Calculated properties

formula  symmetry  case  theory  remark  electron band mass [m_0]
Hf2ZrO6  I4/mmm  at 4 GPa  PBE  -  0.93
ScNbO4  P-4m2  at 2 GPa  PBE  doubtful  0.63
monoclinic TiGe3O8  C2/m  using the SnGe3O8 cell parameters  PBE  -  1.08
trigonal ordered ZnS0.5Se0.5  P3m1  +1% (0001) biaxial strain  PBE+D3(BJ)  -  0.15
tetragonal ZrHf2SiO8  I-4m2  -  PBE  -  0.61
orthorhombic SnHf2Ba3O9  Cmmm  at 10 GPa  LDA  -  0.66
delafossite RhCuO2  -  -  PBE  -  0.54
orthorhombic VOF3  Pnc2  -  PBE+D3(BJ)  doubtful  5.26
antifluorite Na2Se  Fm-3m  -1% (110) biaxial strain  LDA  -  0.22
rhombohedral Y2O3  R-3c  -0.75% (0001) biaxial strain  GLLB-SC  -  0.49
SnSi2O6  C222  at 12 GPa  PBEsol  -  0.50
hexagonal La2O2S  P-3m1  -  PBE  doubtful  1.01